Simulation summary

## amorphous SiO₂ with 4.1 OH/nm², reaction O-H* + Ru(EtCp)2 → O-Ru(EtCp)* + EtCpH (Ru(EtCp)2 = bis(ethylcyclopentadienyl)ruthenium) at a full inhibitor layer of benzotriazole (bound by benzotriazole + OH* → C6H4N3* + H2O; 2.1 per nm²), less one molecule per cell,, at a gas pressure of 10 Pa, in a 1.45 nm² simulation cell
transition-state theory on r2SCAN+rVV10 results
remark: not checked against measurements; one patch of a glass that a learned potential made; the product can fall back, so it assumes a further step that takes 1 s; the reference layer relaxed to a lower form; the slab has a lower form; with estimated vibrations
log10 of the net rate per site in s⁻¹, ignoring competing reactions (150 °C): -15.7
log10 of the net rate per site in s⁻¹, ignoring competing reactions (250 °C): -13.3
log10 of the net rate per site in s⁻¹, ignoring competing reactions (350 °C): -11.0

## clean (0001) facet of Ru, reaction [C4H10O3P]H* + RuCp2 → [C4H10O3P]Ru(C5H5)* + CpH (RuCp2 = bis(cyclopentadienyl)ruthenium) at a full inhibitor layer of butylphosphonic acid (bound by BuPO3H2 → PC4H10O3* + ½ H2; 5.7 per nm²), at a gas pressure of 10 Pa, in a 1.57 nm² simulation cell
transition-state theory on optB88-vdW//r2SCAN+rVV10 results
remark: not checked against measurements; from a constrained structure, not a true saddle; the final products' energy is unknown; the reference layer relaxed to a lower form; with estimated vibrations
log10 of the net rate per site in s⁻¹, ignoring competing reactions (150 °C): -84.0
log10 of the net rate per site in s⁻¹, ignoring competing reactions (250 °C): -68.0
log10 of the net rate per site in s⁻¹, ignoring competing reactions (350 °C): -57.1

## clean (110) facet of W, reaction MoCl5 → MoCl4* + Cl* at a full inhibitor layer of 2,2,6,6-tetramethyl-3,5-heptanedione (enol) (bound by Hthd → C11H19O2* + ½ H2; 1.3 per nm²), less one molecule per cell,, at a gas pressure of 10 Pa, in a 1.48 nm² simulation cell
transition-state theory on r2SCAN+rVV10 results
remark: not checked against measurements; an unconfirmed saddle; other bonds change too; with estimated vibrations
log10 of the net rate per site in s⁻¹, ignoring competing reactions (250 °C): 4.1
log10 of the net rate per site in s⁻¹, ignoring competing reactions (400 °C): 4.1
log10 of the net rate per site in s⁻¹, ignoring competing reactions (550 °C): 4.0

## β-Si3N4(0001) with 6.0 OH and 6.0 NH per nm², reaction O-H* + MoO2(acac)2 → O-MoO(OH)(acac)2* (MoO2(acac)2 = bis(acetylacetonato)dioxomolybdenum), 1.50 nm² cell, gas at 10 Pa
transition-state theory on optB88-vdW//r2SCAN+rVV10 results
remark: r2SCAN+rVV10 missed its lab check on sticking probabilities; a higher saddle may lie on the way; an unconfirmed saddle; from a constrained structure, not a true saddle; the product can fall back, so it assumes a further step that takes 1 s; the slab has a lower form; with estimated vibrations
log10 of the net rate per site in s⁻¹, ignoring competing reactions (150 °C): -8.8
log10 of the net rate per site in s⁻¹, ignoring competing reactions (250 °C): -8.6
log10 of the net rate per site in s⁻¹, ignoring competing reactions (350 °C): -9.8
log10 of the net rate per site in s⁻¹, ignoring competing reactions (450 °C): -10.7

## bare Mo(110), reaction MoO2(acac)2 → C10H13MoO6* + H* (by C-H scission; MoO2(acac)2 = bis(acetylacetonato)dioxomolybdenum) at a full inhibitor layer of bis(dimethylamino)dimethylsilane (bound by SiMe2(NMe2)2 → SiC6H17N2* + ½ H2; 2.0 per nm²), 1.54 nm² cell, gas at 10 Pa
transition-state theory on optB88-vdW//r2SCAN+rVV10 results
remark: not checked against measurements; a product has no bond to the surface, and might desorb; assumes that the H is carried off; the adsorbed precursor is ionized, so this holds only at about one per cell; the inhibitors move aside, over an unknown barrier; with estimated vibrations
log10 of the net rate per site in s⁻¹, ignoring competing reactions (150 °C): -0.3
log10 of the net rate per site in s⁻¹, ignoring competing reactions (250 °C): -0.7
log10 of the net rate per site in s⁻¹, ignoring competing reactions (350 °C): -1.4

## Cu2O(100) with 5.6 bridging OH per nm² (a model of copper's native oxide), reaction O-H* + MoOF4 → O-MoF4(OH)*, 1.43 nm² cell, gas at 10 Pa
transition-state theory on r2SCAN+rVV10 results
remark: this method missed its lab check on sticking probabilities; an electron probably moves on adsorption; the product can fall back, so it assumes a further step that takes 1 s; with estimated vibrations
log10 of the net rate per site in s⁻¹, ignoring competing reactions (150 °C): -4.1
log10 of the net rate per site in s⁻¹, ignoring competing reactions (250 °C): -3.3
log10 of the net rate per site in s⁻¹, ignoring competing reactions (350 °C): -2.9
log10 of the net rate per site in s⁻¹, ignoring competing reactions (450 °C): -3.7

## hydroxylated monoclinic ZrO₂(-111) facet bearing 4.5 bridging OH groups per square nanometer, reaction OH* + BuPO3H2 → O2P(OH)Bu* + H2O (BuPO3H2 = butylphosphonic acid), at a gas pressure of 10 Pa, in a 1.33 nm² simulation cell
transition-state theory on HSE06-D3(BJ)//r2SCAN+rVV10 results
remark: r2SCAN+rVV10 missed its lab check on sticking probabilities; an upper limit; includes a rearrangement of the surface; no saddle was found; with estimated vibrations
log10 of the net rate per site in s⁻¹, ignoring competing reactions (150 °C): 4.3
log10 of the net rate per site in s⁻¹, ignoring competing reactions (250 °C): 4.3
log10 of the net rate per site in s⁻¹, ignoring competing reactions (350 °C): 4.3
log10 of the net rate per site in s⁻¹, ignoring competing reactions (450 °C): 4.2

## clean (100) surface of TiN, reaction SiH3(nBu) → C4H11Si* + H* (by C-H scission, with the H going to the surface's N; SiH3(nBu) = butylsilane), at a gas pressure of 10 Pa, in a 1.16 nm² simulation cell
transition-state theory on rev-vdW-DF2//r2SCAN+rVV10 results
remark: this method missed its lab check on sticking probabilities; the product can fall back, so it assumes a further step that takes 1 s; with estimated vibrations
log10 of the net rate per site in s⁻¹, ignoring competing reactions (150 °C): -14.4
log10 of the net rate per site in s⁻¹, ignoring competing reactions (250 °C): -14.3
log10 of the net rate per site in s⁻¹, ignoring competing reactions (350 °C): -14.3
log10 of the net rate per site in s⁻¹, ignoring competing reactions (450 °C): -14.2

## amorphous Ta₂O₅ with 4.7 OH/nm², reaction [C5H13O2Si]* + Ru(tmm)(CO)3 → [C5H13O2Si]Ru(tmm)(CO)2* + CO (Ru(tmm)(CO)3 = tricarbonyl(trimethylenemethane)ruthenium) at a full inhibitor layer of trimethoxy(propyl)silane (bound by Si(nPr)(OMe)3 + H* → SiC5H13O2* + CH4O; 1.6 per nm²), less one molecule per cell,, at a gas pressure of 10 Pa, in a 1.27 nm² simulation cell
transition-state theory on r2SCAN+rVV10 results
remark: not checked against measurements; an unconfirmed saddle; one patch of a glass that a learned potential made; the slab has a lower form; with estimated vibrations
log10 of the net rate per site in s⁻¹, ignoring competing reactions (150 °C): -17.1
log10 of the net rate per site in s⁻¹, ignoring competing reactions (250 °C): -14.0
log10 of the net rate per site in s⁻¹, ignoring competing reactions (350 °C): -11.8

## amorphous Al₂O₃ with 7.2 OH/nm², reaction C4H7O2* + H* → nPrCOOH at a full inhibitor layer of butanoic acid (bound by nPrCOOH + OH* → C4H7O2* + H2O; 4.5 per nm²), supercell area of 1.11 nm²
transition-state theory on optB88-vdW//r2SCAN+rVV10 results
remark: r2SCAN+rVV10 missed its lab check on layers' densities and losses; one patch of a glass that a learned potential made; other bonds change too; the loss may only thin the layer; the slab has a lower form
log10 of the net rate per site in s⁻¹, ignoring competing reactions (150 °C): -11.1
log10 of the net rate per site in s⁻¹, ignoring competing reactions (250 °C): -5.3
log10 of the net rate per site in s⁻¹, ignoring competing reactions (350 °C): -1.3
log10 of the net rate per site in s⁻¹, ignoring competing reactions (450 °C): 1.5

## clean (111) facet of Cu, reaction SiMe(NMe2)3 → C7H20N3Si* + H* (by C-H scission; SiMe(NMe2)3 = tris(dimethylamino)(methyl)silane), at a gas pressure of 10 Pa, in a 0.88 nm² simulation cell
transition-state theory on optB88-vdW//r2SCAN+rVV10 results
remark: r2SCAN+rVV10 missed its lab check on sticking probabilities; assumes that the H is carried off
log10 of the net rate per site in s⁻¹, ignoring competing reactions (150 °C): -0.9
log10 of the net rate per site in s⁻¹, ignoring competing reactions (250 °C): -1.1
log10 of the net rate per site in s⁻¹, ignoring competing reactions (350 °C): -1.2
log10 of the net rate per site in s⁻¹, ignoring competing reactions (450 °C): -1.2

## wurtzite CoO(0001) with 5.7 bridging OH per nm² (a model of cobalt's native oxide), reaction MoCl5 → MoCl5* (between the inhibitors) at a full inhibitor layer of acetic acid (bound by AcOH + OH* → C2H3O2* + H2O; 5.7 per nm²), less one molecule per cell,, 1.40 nm² cell, gas at 10 Pa
transition-state theory on r2SCAN+rVV10 results
remark: not checked against measurements; from a constrained structure, not a true saddle; its electronic state is in doubt; the product can fall back, so it assumes a further step that takes 1 s; the top may be a constrained point on the way into the layer; with estimated vibrations
log10 of the net rate per site in s⁻¹, ignoring competing reactions (250 °C): 4.1
log10 of the net rate per site in s⁻¹, ignoring competing reactions (400 °C): 2.6
log10 of the net rate per site in s⁻¹, ignoring competing reactions (550 °C): -0.3

## NH₂/NH₃-terminated AlN(0001), with NH₂ on 3/4 and NH₃ on 1/4 of the topmost Al atoms, reaction N-H* + Mo(NtBu)2(NMe2)2 → N-Mo(NtBu)2(NMe2)* + HNMe2 (Mo(NtBu)2(NMe2)2 = bis(tert-butylimido)bis(dimethylamido)molybdenum), at a gas pressure of 10 Pa, in a 1.00 nm² simulation cell
transition-state theory on optB88-vdW//r2SCAN+rVV10 results
remark: r2SCAN+rVV10 missed its lab check on sticking probabilities; a lower path may exist; crowded by its periodic images; the polar slab has an unscreened field
log10 of the net rate per site in s⁻¹, ignoring competing reactions (150 °C): -7.5
log10 of the net rate per site in s⁻¹, ignoring competing reactions (250 °C): -7.0
log10 of the net rate per site in s⁻¹, ignoring competing reactions (350 °C): -6.8
log10 of the net rate per site in s⁻¹, ignoring competing reactions (450 °C): -6.7

## Si(100)-2×1 fully covered by H–Si–Si–OH dimers with the same orientation along the row, reaction aniline → NHPh* + H* (by N-H scission, opening one of the surface's Si-Si bonds), at a gas pressure of 10 Pa, in a 1.18 nm² simulation cell
transition-state theory on HSE06-D3(BJ)//r2SCAN+rVV10 results
remark: r2SCAN+rVV10 missed its lab check on sticking probabilities; the product can fall back, so it assumes a further step that takes 1 s; the saddle covers only part of the step
log10 of the net rate per site in s⁻¹, ignoring competing reactions (150 °C): -6.3
log10 of the net rate per site in s⁻¹, ignoring competing reactions (250 °C): -5.9
log10 of the net rate per site in s⁻¹, ignoring competing reactions (350 °C): -7.0
log10 of the net rate per site in s⁻¹, ignoring competing reactions (450 °C): -7.9

## amorphous HfO₂ with 6.7 OH/nm², reaction O-H* + Hf(NMe2)4 → O-Hf(NMe2)3* + HNMe2 (Hf(NMe2)4 = tetrakis(dimethylamido)hafnium) at a full inhibitor layer of bis(dimethylamino)dimethylsilane (bound by SiMe2(NMe2)2 + H* → SiC4H12N* + C2H7N; 1.7 per nm²), less one molecule per cell,, at a gas pressure of 10 Pa, in a 1.19 nm² simulation cell
transition-state theory on r2SCAN+rVV10 results
remark: not checked against measurements; one patch of a glass that a learned potential made; other bonds change too; with estimated vibrations
log10 of the net rate per site in s⁻¹, ignoring competing reactions (150 °C): 4.1
log10 of the net rate per site in s⁻¹, ignoring competing reactions (250 °C): 4.1
log10 of the net rate per site in s⁻¹, ignoring competing reactions (350 °C): 4.0

## bare Co(0001), reaction [C5H14NSi]* + Hf(NMe2)4 → NMe2* + [C5H14NSi]Hf(NMe2)3* (Hf(NMe2)4 = tetrakis(dimethylamido)hafnium) at a full inhibitor layer of (dimethylamino)trimethylsilane (bound by SiMe3(NMe2) → SiC5H14N* + ½ H2; 2.0 per nm²), less one molecule per cell,, 1.47 nm² cell, gas at 10 Pa
transition-state theory on rev-vdW-DF2//r2SCAN+rVV10 results
remark: not checked against measurements; a structure isn't fully relaxed; from a constrained structure, not a true saddle; the final products' energy is unknown; with estimated vibrations
log10 of the net rate per site in s⁻¹, ignoring competing reactions (150 °C): -19.2
log10 of the net rate per site in s⁻¹, ignoring competing reactions (250 °C): -16.6
log10 of the net rate per site in s⁻¹, ignoring competing reactions (350 °C): -14.8